Calculated properties

* TiPdSi [Pnma, #62]: PBEsol calculated band gap 0.00 eV
* scandium aluminate (ScAlO₃), (010) slab, about 8 Å thick (on the ordered crystal's own axes), with Y for the outermost Sc: HISS+SOC calculated band gap 5.14 eV